Computed values

The recoil ejection of Si from the surface of bare C54-TiSi2(001) (kick along the outward normal to the Si atom, which has 4 Si-Ti and 3 Si-Si bonds to the surface and is outermost, 1.57 nm² cell at 0 K, one trajectory after a recoil of 5.949 eV) was studied in r2SCAN molecular dynamics, where its atomic-sphere magnetic moment of the Si at t = 8.43 fs equals 0.00 Bohr magnetons, its atomic-sphere magnetic moment of the Si at t = 17.45 fs equals 0.00 Bohr magnetons, its atomic-sphere magnetic moment of the Si at t = 25.5 fs equals 0.00 Bohr magnetons, its atomic-sphere magnetic moment of the Si at t = 36.18 fs equals 0.00 Bohr magnetons, its atomic-sphere magnetic moment of the Si at t = 48.9 fs equals 0.34 Bohr magnetons and its atomic-sphere magnetic moment of the Si at t = 64.62 fs equals 0.50 Bohr magnetons.